DFT results

| Compound | Case | Theory | Remark | Result |
|---|---|---|---|---|
| amorphous InGaZnO4 with a low mass density of 5.53 g cm⁻³ | O atom (bonded to 1 In, 1 Ga and 1 Zn; 3.77 Å from the defect) at an O vacancy holding one H (charge +1; as H on metal; the missing O was bonded to 2 In, 1 Ga and 1 Zn; nearest metals Ga at 1.7 Å, Zn at 2.0 Å, In at 2.6 Å, In at 2.9 Å and Ga at 3.2 Å) | LAK on r²SCAN geometries | such values missed their lab check; a learned potential made the glass | quadrupole coupling C_Q of ¹⁷O 5.60 MHz |
| non-crystalline In–Ga–Zn oxide with [In]:[Ga]:[Zn] = 1:1:2 | O atom (bonded to 1 In, 1 Ga and 1 Zn; 3.91 Å from the defect) at interstitial H (charge -1; as a hydroxyl; nearest metals Zn at 2.4 Å, Zn at 2.5 Å, Zn at 2.6 Å, In at 2.8 Å and Zn at 3.1 Å) | DFT-r2SCAN | such values missed their lab check; a learned potential made the glass; it may ionize in a larger cell; metals trap two of the electrons, and in HSE06 such forms are almost never as stable as charge +1 | quadrupole coupling C_Q of ¹⁷O 5.50 MHz; field-gradient asymmetry η 0.18 |
| non-crystalline In–Ga–Zn oxide with [In]:[Ga]:[Zn] = 2:1:2 | O atom (bonded to 2 In and 2 Ga; 3.21 Å from the defect) at interstitial H (charge +1; as a hydroxyl; nearest metals In at 2.5 Å, Zn at 2.7 Å, In at 2.8 Å, Ga at 2.9 Å and In at 3.1 Å) | LAK on r²SCAN geometries | such values missed their lab check; a learned potential made the glass | quadrupole coupling C_Q of ¹⁷O 4.16 MHz |
| am-Ga2O3 | O atom (bonded to 3 Ga; 3.90 Å from the defect) at interstitial H (charge -1; as a hydroxyl; nearest metals Ga at 2.4 Å, Ga at 2.6 Å, Ga at 2.7 Å, Ga at 2.8 Å and Ga at 2.9 Å) | DFT-r2SCAN | such values missed their lab check; a learned potential made the glass; metals trap two of the electrons, and in HSE06 such forms are almost never as stable as charge +1; includes a lasting rearrangement of the glass | quadrupole coupling C_Q of ¹⁷O 5.05 MHz; field-gradient asymmetry η 0.47 |
| non-crystalline In–Ga–Zn oxide with [In]:[Ga]:[Zn] = 1:2:1 | O atom (bonded to 1 In and 2 Zn; to 2 In and 1 Zn without the defect; 3.48 Å from the defect) at an O vacancy holding one H (charge -1; as H on metal; the missing O was bonded to 1 Ga and 3 Zn; nearest metals Zn at 1.7 Å, Zn at 1.8 Å, Zn at 2.3 Å, Ga at 2.8 Å and In at 3.5 Å) | DFT-r2SCAN | such values missed their lab check; a learned potential made the glass; metals trap two of the electrons, and in HSE06 such forms are almost never as stable as charge +1 | quadrupole coupling C_Q of ¹⁷O 5.68 MHz; field-gradient asymmetry η 0.61 |
| amorphous indium zinc oxide with an atomic In:Zn ratio of 1:1 | O atom (bonded to 1 In and 3 Zn; 2.61 Å from the defect) at an O vacancy holding one H (charge -1; as H on metal; the missing O was bonded to 4 In; nearest metals In at 1.9 Å, In at 2.1 Å, In at 2.3 Å, In at 2.6 Å and Zn at 3.1 Å) | DFT-r2SCAN | such values missed their lab check; a learned potential made the glass; it may ionize in a larger cell; metals trap two of the electrons, and in HSE06 such forms are almost never as stable as charge +1; the sign means little, as η is near 1 | quadrupole coupling C_Q of ¹⁷O -2.04 MHz; field-gradient asymmetry η 0.97 |
| non-crystalline In–Ga–Zn oxide with [In]:[Ga]:[Zn] = 4:1:1 | O atom (bonded to 3 In and 1 Ga at 1.94 to 2.25 Å), quenched structure 1, no defects | HSE06 on r²SCAN geometries | such values missed their lab check; a learned potential made the glass | quadrupole coupling C_Q of ¹⁷O 1.73 MHz |
| non-crystalline In–Ga–Zn oxide with [In]:[Ga]:[Zn] = 2:3:1 | O atom (bonded to 1 In and 2 Ga at 1.88 to 2.05 Å), quenched structure 2, no defects | DFT-r2SCAN | such values missed their lab check; a learned potential made the glass | quadrupole coupling C_Q of ¹⁷O 6.57 MHz; field-gradient asymmetry η 0.18 |